DFT results

PBEsol run on ordered Al0.5In1.5O3 (Imm2, #44) finished: hole eff. mass (directional harmonic avg.) = 3.052 m₀, frequency of the highest optical mode at Γ in the computed cell = 717.1 cm⁻¹
N12 run on Ba2GeO2S2 (P21/m, #11) (remark: doubtful) finished: hole eff. mass (directional harmonic avg.) = 1.569 m₀
TASK run on P2WO8 (P-3m1, #164) (remark: doubtful) finished: hole eff. mass (directional harmonic avg.) = 6.688 m₀
r²SCAN run on ordered In0.375Ga0.625P0.5As0.5 (Cm, #8) finished: hole eff. mass (directional harmonic avg.) = 0.184 m₀, enthalpy of mixing ΔH_mix from the Pmc21 end members In2PAs and Ga2PAs = 29.27 meV atom⁻¹